Simulation summary

crystal	functional	remark	log10 of the upper limit to the rate constant in s⁻¹ at 300 °C in 100 Pa of N2
gas-phase reaction CH2CNH → CH2CN + H	a collision-limit estimate on ωB97M(2)//PBE0-D3(BJ) with Lindemann falloff	not checked against measurements	-12.2
gas-phase reaction Al(MeCp)Cl2 → AlCl2 + MeCp	a collision-limit estimate on CCSD(T)//PBE0-D3(BJ) with Lindemann falloff	not checked against measurements	-10.3